Calculated properties

crystal; symmetry; method; calculated band gap [eV]
PuGa; Cmmm; GGA-PBEsol; 0.00